DFT results

We ran r²SCAN on tetragonal TiFeZn (I4mm) and found that its formation energy is -0.1 eV/atom.